compound; space group; system; method; remark; result
amorphous N57.14Si42.86; -; nitrogen monovacancy, averaged over sites; HSE; "this method failed its lab check in oxides; a learned potential made the glass; the carrier often lies away from the defect"; "transition level above valence band (+2/+1) 0.15 eV; transition level below conduction band (+2/+1) 4.06 eV"
rhombohedral perovskite lanthanum aluminium oxide; -; complex of a fluorine dopant on an oxygen site and a calcium dopant on a lanthanum site; HSE; -; "transition level above valence band (+1/0) 0.14 eV; transition level below conduction band (+1/0) 5.32 eV"
BeGeAs2; I-42d; As vacancy; HSE; -; "transition level above valence band (+1/0) 0.16 eV; transition level below conduction band (+1/0) 1.13 eV; transition level above valence band (0/-1) 0.60 eV; transition level below conduction band (0/-1) 0.70 eV"
perovskite CaZrS3; Pnma; interstitial Zr; HSE; further charges may be stable; "transition level above valence band (+4/+3) 1.50 eV; transition level below conduction band (+4/+3) 0.53 eV; transition level above valence band (+3/+2) 1.70 eV; transition level below conduction band (+3/+2) 0.33 eV; transition level above valence band (+2/+1) 1.92 eV; transition level below conduction band (+2/+1) 0.11 eV"
Ba2ZnN2; I4/mmm; antisite nitrogen on the zinc sublattice; r2SCAN with HSE06 band edges; further charges may be stable; "transition level above valence band (+3/+1) 0.81 eV; transition level below conduction band (+3/+1) 0.46 eV"
luzonite-type In3GaAs4; P-43m; interstitial indium; r2SCAN+rVV10 with HSE06 band edges; further charges may be stable; "transition level above valence band (+3/+2) 0.02 eV; transition level below conduction band (+3/+2) 0.56 eV; transition level above valence band (+2/+1) 0.24 eV; transition level below conduction band (+2/+1) 0.34 eV; transition level above valence band (+1/0) 0.58 eV; transition level below conduction band (+1/0) 0.00 eV"
monoclinic GeP; C2/m; O on P's site, site 4i at 0.34 0 0.32; DD-RSH-CAM; further charges may be stable; "transition level above valence band (+1/-1) 0.34 eV; transition level below conduction band (+1/-1) 0.78 eV"
HfTiO4; I41/a; interstitial O; r2SCAN with HSE06 band edges; -; "transition level above valence band (+2/+1) 0.81 eV; transition level below conduction band (+2/+1) 4.16 eV; transition level above valence band (+1/0) 0.83 eV; transition level below conduction band (+1/0) 4.13 eV"
SrGa2Ge2O8; P2_1/c; antisite gallium on the germanium sublattice, 4e Wyckoff site, (x, y, z) = (0.06, 0.08, 0.74); DD-RSH-CAM; further charges may be stable; "transition level above valence band (+1/0) 2.64 eV; transition level below conduction band (+1/0) 4.97 eV"
Li5TaO5; C2/m; tungsten dopant on a tantalum site; r2SCAN with HSE06 band edges; -; "transition level above valence band (+1/0) 3.85 eV; transition level below conduction band (+1/0) 1.51 eV; transition level above valence band (0/-1) 4.61 eV; transition level below conduction band (0/-1) 0.76 eV"
BaNbSbO6; P-31c; W on Nb's site; r2SCAN with HSE06 band edges; -; "transition level above valence band (+1/0) 3.40 eV; transition level below conduction band (+1/0) 0.81 eV; transition level above valence band (0/-1) 3.90 eV; transition level below conduction band (0/-1) 0.31 eV"
Cu2CdGeSe2S2; C2; F on S's site; HSE; -; "transition level above valence band (+1/-1) 0.91 eV; transition level below conduction band (+1/-1) 0.29 eV"